Simulation summary

Q: What does HSE06 on r²SCAN geometries give for crystalline InAlP₂ (P-4m2) with 6.8×10²⁰ cm⁻³ of Sn impurities at 6.25% In-site occupancy (non-SOC calculation, ordered alloy host at its undoped r2SCAN lattice constants, periodic neutral impurity array) (remark: not checked against measurements; its carriers are neither clearly free nor bound)?
A: The theoretical ε̄_s(maj) − E_V of the in-gap Sn s level, majority spin is 2.15 eV, the theoretical bottom of the majority-spin Sn s level in the gap above the valence band edge is 2.12 eV, the theoretical majority-spin Sn s gap-level top, E − E_VBM is 2.23 eV, the filling fraction of the majority-spin Sn s state in the bandgap is 100 % and the Sn weight of the majority-spin Sn s gap level is 30 %.

Q: What does optB88-vdW//rev-vdW-DF2 give for the AlCl₃* + CuI* → AlCl₃I* + Cu* reaction on η2-phase CuAl(001) (Al/Cu-terminated, b < c < a) (remark: the same calculation in rev-vdW-DF2 missed its lab check; the barrier may be too low, as DFT didn't follow the whole path)?
A: The activation barrier with respect to the separately adsorbed reactants is 1.50 eV.

Task: estimate the TASK on r²SCAN geometries result for BAs (F-43m) with a substitutional silicon concentration of 2.3×10²¹ cm⁻³ (6.25% of the arsenic sublattice) (non-SOC calculation, ordered array of neutral impurities, host at its undoped r2SCAN lattice constants) (remark: the same calculation in HSE06 missed its lab check).
Answer: free-hole optical mass m_opt 0.350 m_e and bare plasma frequency ω_p 3.00 eV

Q: What does PBE0-D3(BJ)/SMD//B3LYP-D4 give for H₂PO₄⁻-mediated Si–N bond breaking in the Si(NHSiH₃)(NH₂)₂-NH₂ cluster model of silicon nitride in water (associative pathway, 3 additional explicit waters, etchant concentration 1 mol/L) (remark: this method missed its lab check)?
A: The Gibbs free energy of association of the separated reactants into the reactant complex at 25 °C is 1.5 kJ mol⁻¹, the ΔG‡(TS1) vs. separated reactants (Si–O formation, 25 °C) is 25.6 kJ mol⁻¹, the ΔG(INT) vs. separated reactants (adduct, 25 °C) is -23.0 kJ mol⁻¹, the Gibbs energy at 25 °C of the second transition state, where the silicon–nitrogen bond breaks, referenced to infinitely separated reactants is -14.7 kJ mol⁻¹ and the Gibbs free energy of the product complex relative to the separated reactants at 25 °C is -60.8 kJ mol⁻¹.

Q: What does harmonic transition-state theory on rev-vdW-DF2 give for the surface reaction RuCl₄(ads) + Si(ads) → RuCl₃(ads) + SiCl(ads) on Ru(0001) bearing 11.8 preadsorbed Si per nm² (supercell area of 1.02 nm²) (remark: this method missed its lab check on clean surfaces' barriers; it may split as it lands; the layer has a lower arrangement that the search missed; the barrier may be too high, as the path starts above the reactants' lowest state; the surface itself rearranges; a lower path, on which other bonds change too, may exist; only an estimate, as no saddle converged; may be too fast, as any rise to the separated fragments isn't counted)?
A: The 200 °C forward rate constant per site at unit coverages, log10(k/s⁻¹) is -2.9, the 300 °C forward rate constant per site at unit coverages, log10(k/s⁻¹) is 0.0 and the 400 °C forward rate constant per site at unit coverages, log10(k/s⁻¹) is 2.1.

Q: What does transition-state theory on PBEsol with r²SCAN+rVV10's prefactor give for a single Si atom adsorbed on monolayer 1T-HfSe₂ (remark: the same calculation in r2SCAN+rVV10 missed its lab check on barriers)?
A: The jump rate per path along the easiest diffusion direction at 25 °C is 350 s⁻¹, the jump rate per path along the easiest diffusion direction at 100 °C is 39000 s⁻¹, the jump rate per path along the easiest diffusion direction at 250 °C is 8.6e+06 s⁻¹ and the jump rate per path along the easiest diffusion direction at 400 °C is 1.7e+08 s⁻¹.

Q: What does LC-ωPBE-D3(BJ)/SMD//B3LYP-D4 give for the Ti-O bond-breaking step in the wet etch of Ti(OSiH₃)₂(OH)-OSiH₃ (cluster model of Ti silicate) by aqueous H₂O₂ (O-O bond retained) (3 additional explicit H₂O, etchant at 1 mol L⁻¹, path starting with binding of the new group at the metal center) (remark: this method missed its lab check; includes the metal's uptake of water; the metal may hold too few waters; forms with a further bridge, which can be much lower, were left out)?
A: The Gibbs free energy at 25 °C of the 3rd intermediate (bond uncleaved, newly coordinated non-aqua ligand on the metal) minus that of the isolated reactants is 11.2 kJ mol⁻¹, the Gibbs energy of the fourth intermediate relative to the separated reactants, with the bond whole and a new group other than water on the metal, 25 °C is 4.6 kJ mol⁻¹, the Gibbs energy of the fifth intermediate relative to the separated reactants (with the bond whole and a new group other than water on the metal, 25 °C) is -0.1 kJ/mol, the ΔG of TS5 (Ti–O cleavage) vs. separated reactants at 25 °C is 15.2 kJ mol⁻¹ and the Gibbs free energy of the product complex relative to the separated reactants at 25 °C is 10.4 kJ mol⁻¹.

Task: estimate the r²SCAN+rVV10 result for the reaction H2(g) + C2H5* → H* + C2H6(g) (exchange with a surface group; the molecule's H atom bonds to the surface group's C atom, and the rest of the molecule stays on the surface) at a surface Ga atom on GaN (10-10) surface, otherwise clean (neighbouring N site occupied by H, cell area 1.32 nm²) (remark: not checked against measurements).
Answer: adsorption energy before reaction (negative if bound) -0.16 eV, energy of reaction between isolated reactants and isolated products 0.46 eV, reaction energy excluding product desorption (separated reactants to adsorbed products) -0.02 eV and desorption energy of the volatile product 0.48 eV

Q: What does a collision-limit estimate on PBE0-D3(BJ) give for the gas-phase reaction In(SiH3)Cl2 → InCl2 + SiH3 (remark: not checked against measurements)?
A: The log₁₀ of the upper-bound high-pressure-limit rate coefficient in s⁻¹ at 200 °C is -9.6, the log₁₀ of the upper-bound high-pressure-limit rate coefficient in s⁻¹ at 300 °C is -4.8 and the log₁₀ of the upper-bound high-pressure-limit rate coefficient in s⁻¹ at 400 °C is -1.4.

Task: estimate the rev-vdW-DF2 result for one Sc atom filling a single Al vacancy in the top atomic layer of the Al-terminated (100) facet of NiAl (remark: this method missed its lab check on pure metals; the clean slab may be magnetic).
Answer: substitutional formation energy E_form (Sc supplied by solid scandium, Al removed to solid aluminum) -0.74 eV

Task: estimate the DFT (r2SCAN) result for an O atom (bonded to 3 In and 1 Ga; 3.03 Å from the defect) at interstitial H (charge +1; as a hydroxyl; nearest metals In at 2.6 Å, In at 2.6 Å, In at 2.7 Å, In at 2.7 Å and In at 2.8 Å) in amorphous In-Ga-Zn oxide (In:Ga:Zn = 5:1:3) (remark: not checked against measurements; a learned potential made the glass; without the cell's charged background, about 0.2 eV higher per unit of positive charge; with the core hole its sign may differ).
Answer: initial-state O 1s core-level binding energy shift relative to the O average in the defect-free film -0.07 eV and initial-state chemical shift of the O 1s XPS binding energy from the same atom's defect-free value -0.02 eV

Task: estimate the r²SCAN+rVV10 result for Ca/Zr co-doped BaTiO₃ perovskite (6 Ca replacing Ba and 6 Zr replacing Ti per 8 f.u.) (one quasirandom cell, free-standing (stress-free), SG Cc (No. 9)) (remark: not checked against measurements).
Answer: proportion of the valence band edge derived from oxygen states 0.97, CBM Ti fraction 0.64, CBM Zr fraction 0.24 and CBM O fraction 0.07

Task: estimate the DFT (r2SCAN) result for an O atom (bonded to 2 In and 1 Ga; 2.88 Å from the defect) at an O vacancy with one H 2.2 Å away (charge -1; as H on metal; the missing O was bonded to 2 In and 1 Ga; the metals nearest to the vacant site are In at 1.4 Å, In at 1.9 Å, Ga at 2.9 Å, Zn at 3.0 Å and Ga at 3.1 Å) in amorphous InGaZnO4 of low density (5.53 g/cm³) (remark: such values missed their lab check; a learned potential made the glass; it may ionize in a larger cell; metals trap two of the electrons, and in HSE06 such forms are almost never as stable as charge +1).
Answer: ¹⁷O quadrupole coupling constant (C_Q) 3.89 MHz and electric field gradient asymmetry parameter 0.59

Task: estimate the RPBE on rescaled PBEsol geometries result for a free-standing 1.1 nm thick (110) film of Co (Fm-3m) (9 atomic layers, 300 K, current along [001]) (remark: not checked against measurements; a lower magnetic state may have been missed).
Answer: ballistic conductance normalised to width 19.3 G₀/nm, area-specific ballistic conductance G_bal/A 1.32 ×10¹⁵ S/m², ballistic G/A as a fraction of the bulk value 0.805, (σ/τ)/(σ/τ)_bulk at equal constant τ 0.725 and majority-spin ballistic conductance fraction G_maj/(G_maj + G_min) 34 %

Q: What does RPBE on rescaled r²SCAN geometries give for a free-standing 0.76 nm thick (10-10) film of Ti (P63/mmc) (6 atomic layers, both faces Ti-terminated and cut 0.85 Å above the next layer, 300 K, current along [1-210]) (remark: not checked against measurements; a lower magnetic state may have been missed; the relaxation wasn't fully converged; functionals differ widely on its moments)?
A: The ballistic Landauer conductance per unit width at μ − E_F = -0.2 eV is 7.64 G₀/nm, the ballistic Landauer conductance per unit width at μ − E_F = -0.1 eV is 8.46 G₀/nm, the ballistic Landauer conductance per unit width at μ − E_F = +0.1 eV is 8.88 G₀/nm and the ballistic Landauer conductance per unit width at μ − E_F = +0.2 eV is 9.34 G₀/nm.

Q: What does PBEsol on HSE06 geometries give for a complex of a Si-for-Ga substitution and a Si-for-Ga substitution in 3C-gallium phosphide (charge +1, spin 1/2, about C2v symmetry, nucleus: Ga with 4 P at 2.35 to 2.37 Å, 7.66 Å from the atom with the most spin, mean of 2 alike) (remark: rough, as it's sensitive to the k-mesh; the isotropic part lacks core polarization)?
A: The ⁶⁹Ga isotropic hyperfine coupling is 95.0 MHz and the axial hyperfine coupling constant b of ⁶⁹Ga (with A∥ = a + 2b) is 2.55 MHz.